Simulation summary

| compound | symmetry | case | functional | remark | engineering shear strain at the peak stress [%] |
|---|---|---|---|---|---|
| CoSi (cobalt monosilicide) | P2₁3, no. 198 | B20 structure, (001)[110] shear, other stresses relaxed | PBEsol | not checked against measurements | 23.6 |
| CoAl | Pm-3m | in shear on (110) along [001], other stresses relaxed | RPBE | not checked against measurements | 28 |